Q: What does DFT-PBE give for rutile SnO2 [P42/mnm] (started as Pnnm)?
A: The E − E_rutile is 0.000 meV/atom.